Q: What does r2SCAN meta-GGA give for a chlorine-on-fluorine substitution (site 1 of 3) in NiBiF5 [C2/c] (1 of 20 replaced) (remark: not the ground state)?
A: The net spin moment of the cell is 8 μB and the largest spin moment on one atom is 1.757 μB.

Task: estimate the r2SCAN meta-GGA result for a zinc-on-copper substitution in TiCoCu [P4/nmm] (1 of 8 replaced) (remark: doubtful).
Answer: net spin moment of the cell 5.59 μB

Task: estimate the GGA-PBEsol result for a neutral vacancy on the sodium sublattice (site 1 of 2) in Na2PbCdCl6 [R3] (periodic cell with 30 atoms) (remark: doubtful).
Answer: net spin moment of the cell 0.327 μB and largest spin moment on one atom 0.037 μB

Q: What does r2SCAN meta-GGA give for an iridium-on-tin substitution in alpha-SnS (1 of 16 replaced)?
A: The net spin moment of the cell is 1 μB and the largest spin moment on one atom is 0.463 μB.